Calculated properties

orthorhombic CaYThSb3 (Imm2) was studied in r2SCAN, where its G equals 35 GPa and its Young's modulus equals 87 GPa.

The (100) surface of cubic ZrCu4Cd (F-43m) was studied in r2SCAN, where its surface energy σ equals 1.91 J/m².

The (11-20) surface of rhombohedral Cd2SiO4 (R-3) was studied in r2SCAN+rVV10, where its VBM depth below vacuum equals 7.11 eV.

Within HSE06, NaCl-type BaTe is found to have a computed minimum direct band gap of 2.74 eV, a computed energy gap including spin-orbit interaction of 2.04 eV, a theoretical density of 5.03 g/cm3 and an energy relative to competing phases of -298 meV per atom. As measured, it has a density of 5.13 g/cm³ (298 K).

The (100) surface of Sn4Ir3O14 (Cmmm) was studied in the study of adsorption in BEEF-vdW (on RPBE's structures), where its BEEF-vdW ensemble uncertainty in the O adsorption energy equals 0.27 eV, its BEEF-vdW ensemble uncertainty in the Cl adsorption energy equals 0.17 eV and its Bayesian error estimate (BEEF-vdW) for the difference in oxygen and chlorine adsorption energies equals 0.18 eV.

monoclinic Sn2Te5 (C2/m) was studied in r2SCAN+rVV10, where its theoretical density equals 5.93 g/cm3, its energy relative to competing phases equals 74 meV per atom and its cohesion energy equals 2.87 eV per atom.

Within r2SCAN, MgNi6SnN2 (Fm-3m) is found to have a theoretical density of 7.82 g/cm3, an energy relative to competing phases of 70 meV per atom, a cohesion energy of 4.39 eV per atom and an electronic density of states at the Fermi level N(EF) of 0.33 per eV per atom.

Within HSE06, orthorhombic La3Mg3HfTaO12 (Fddd) is found to have a computed band gap Eg of 5.90 eV.

Within r2SCAN, tetragonal Cs3SiF7 (P4/mbm) is found to have a G of 12 GPa and a Young's modulus of 31 GPa.

orthorhombic PbTiO4 (Cmmm) was studied in r2SCAN+rVV10, where its G equals 78 GPa and its Young's modulus equals 205 GPa.

The (10-10) surface of hexagonal Re3Pt4 (P63/m) was studied in r2SCAN, where its work function Φ equals 4.70 eV.

orthorhombic K4Ba4Bi4HfSn3O24 (Fmmm) was studied in r2SCAN, where its computed band gap Eg equals 0.00 eV.